Task: estimate the RPBE result for ilmenite CdSnO3 (on the lattice of CaSnO3) (remark: doubtful).
Answer: direction-averaged hole mass m_h (harmonic mean) 2.645 m_e

Task: estimate the LDA result for GeWO5 (space group #107) (remark: doubtful).
Answer: direction-averaged hole mass m_h (harmonic mean) 1.457 m_e

Task: estimate the PBE result for Pb2BiTaO6 (space group #38) (+1.6% biaxial strain in the (001) plane).
Answer: direction-averaged hole mass m_h (harmonic mean) 0.634 m_e, energy relative to the unstrained structure 3.035 meV atom⁻¹ and average in-plane normal stress (+ tensile, − compressive) 1.693 GPa

Task: estimate the PBE result for elpasolite-type Rb2NaAlF6 (remark: doubtful).
Answer: direction-averaged hole mass m_h (harmonic mean) 4.778 m_e